Q: What does r²SCAN give for Mg2SrN2 (P-3m1, #164)?
A: The K_0 is 102 GPa.